Calculated properties

According to r²SCAN, Sr5LaAlHf3Ge2O18 in P21/m (remark: without LO-TO splitting) has a highest-frequency Γ mode without LO–TO splitting of 833 cm⁻¹.
At the HSE level, monoclinic La2SiO5 (remark: without LO-TO splitting) shows a highest-frequency Γ mode without LO–TO splitting of 1010 cm⁻¹.